First-principles data

crystal  case  method  remark  result
LiF(100)  ligand transfer F* + Al(NMe2)3 → NMe2* + AlF(NMe2)2, which hands NMe2 to a top Li atom (originally bonded to 5 F), 1.18 nm² cell  HSE06-D3(BJ)//r2SCAN+rVV10  r2SCAN+rVV10 missed its lab check on barriers; a higher saddle may lie on the way; a lower path may exist; a surface atom is also pulled from its site; the saddle may be that of another motion  activation energy Ea, referenced to the adsorbed state 2.49 eV; saddle-point energy relative to the separated reactants 0.70 eV; reverse barrier from the adsorbed products 0.49 eV
amorphous In-Ga-Zn oxide (In:Ga:Zn = 4:1:1)  O atom (bonded to 3 In and 1 Ga; to 4 In and 1 Ga without the defect; 3.05 Å from the defect) at interstitial H (charge +1; as a hydroxyl; nearest metals Zn at 2.3 Å, Ga at 2.5 Å, In at 2.6 Å, In at 3.4 Å and In at 3.4 Å)  HSE06 on r2SCAN geometries  such values missed their lab check; a learned potential made the glass; includes a lasting rearrangement of the glass  ¹⁷O quadrupolar coupling constant C_Q 2.74 MHz
amorphous InGaZnO4 of low density (5.53 g/cm³)  nearest metal to an H on metal at interstitial H (charge -1)  LAK on r2SCAN geometries  such values missed their lab check; a learned potential made the glass; most sites include a lasting rearrangement of the glass; most sites probably have a lower form  mean absolute ⁷¹Ga NQCC (C_Q) across 8 sites where that atom is Ga 22.6 MHz; smallest absolute ⁷¹Ga NQCC (C_Q) across 8 sites where that atom is Ga 7.5 MHz; greatest absolute value of e²qQ/h (C_Q) for ⁷¹Ga among 8 such sites occupied by gallium 34.0 MHz; 1σ spread in the absolute ⁷¹Ga quadrupole coupling constant C_Q across 8 sites where the atom is Ga 9.6 MHz; mean absolute quadrupolar coupling constant C_Q (e²qQ/h) of ⁷¹Ga over the 4 sites with 3 O and 1 H neighbours 30.3 MHz
single Ti atom on free-standing 1L 1H-MoS2 with one S vacancy in the upper face at ε = +2% (biaxial tension)  -  r2SCAN+rVV10  this method missed its lab check  Eb at the lowest-energy site, relative to the free atom (positive = bound) 5.31 eV; ETS − E_free atom for penetration through the sheet -1.59 eV; E_f at the lowest-energy site (μ_Ti = bulk Ti) -0.43 eV; energy relative to bulk Ti at the transition state for passing through 3.29 eV; most favorable site energy, adatom on the perfect sheet as reference -2.69 eV; ΔETS for passing through the sheet (ref. adatom on pristine sheet) 1.03 eV